{"formula": "3R-zirconium dichloride", "case": "two-dimensional (2D) nanosheet, N = 3 layers", "xc": "PBE+rVV10L", "ionisation energy [eV]": 3.95}